Calculated properties

Within PBE+U, triclinic CuV<sub>2</sub>O<sub>4</sub> in P-1, #2 is found to have an energy of formation of -2.08 eV per atom.
2H-WSe<sub>2</sub> (biaxial ε<sub>∥</sub> = -2%, (0001) plane) was studied in DFT-PBEsol, where its mean electron mass equals 0.39 electron masses.